Computed values

Q: What does rev-vdW-DF2 give for CH3O adsorbed on Mo(321) precovered with 2.4 (Cp) per nm² (1.67 nm² cell) (remark: the layer has a lower arrangement that the search missed)?
A: The minimum bond length from adsorbed-species oxygen to surface molybdenum is 2.11 Å, the longest C–H bond in the adsorbed species is 1.11 Å and the d_C–O of the adsorbed species is 1.43 Å.